Computed values

| crystal | case | theory | remark | ΔE$_{diss}$(0 K) [eV] |
|---|---|---|---|---|
| reaction W(C$_{6}$H$_{6}$)(CO)$_{2}$⁺(g) → W(C$_{6}$H$_{6}$)(CO)⁺(g) + CO(g) | - | ωB97M-V//ωB97X-D3(BJ) | not checked against measurements; far from the other functionals | 1.98 |
| the gas-phase dissociation TaO2Cl⁻ → TaOCl + O⁻ | - | ωB97M-V//ωB97X-D3(BJ) | not checked against measurements; a ground state's spin is unsure; spin-contaminated; lacks the spin-orbit correction | 8.18 |
| the gas-phase dissociation PO2H⁺ → P(O)H⁺ + O | - | ωB97M-V//ωB97X-D3(BJ) | not checked against measurements | 3.71 |
| the gas-phase dissociation AlH(iBu)⁺ → AlH⁺ + iBu | - | ωB97M-V//ωB97X-D3(BJ) | not checked against measurements | 3.89 |
| the gas-phase dissociation HfHCl3⁺ → HfHCl2 + Cl⁺ | - | ωB97M-V//ωB97X-D3(BJ) | not checked against measurements | 7.67 |
| gas-phase reaction Nb(NH$_{2}$)⁺ → Nb + NH$_{2}$⁺ | - | ωB97M-V//ωB97X-D3(BJ) | not checked against measurements | 8.50 |
| the gas-phase dissociation AsH2Me⁺ → AsHMe⁺ + H | - | ωB97M-V//ωB97X-D3(BJ) | not checked against measurements | 2.53 |
| gas-phase dissociation GaMe(dmae)⁺ → GaMe + dmae⁺ (rearranged) | dmae: 2-dimethylaminoethoxo | ωB97M-V//ωB97X-D3(BJ) | not checked against measurements | 2.50 |
| gas-phase dissociation C3F8⁺ → i-C3F7 + F⁺ | parent molecule: octafluoropropane | ωB97M-V//ωB97X-D3(BJ) | not checked against measurements | 10.23 |
| the gas-phase dissociation GeH2(AsH3)⁻ (rearranged) → GeH(AsH3)⁻ (rearranged) + H | - | ωB97M-V//ωB97X-D3(BJ) | not checked against measurements | 0.94 |
| gas-phase dissociation Nb(NtBu)(NEt2)2⁺ (rearranged) → Nb(NtBu)(NEt2) + NEt2⁺ (rearranged) | - | ωB97M-V//ωB97X-D3(BJ) | not checked against measurements; a ground state's spin is unsure | 3.46 |
| reaction ScBr⁺(g) → Sc⁺(g) + Br(g) | - | ωB97M-V//ωB97X-D3(BJ) | not checked against measurements; includes a large, rough spin-orbit shift | 3.79 |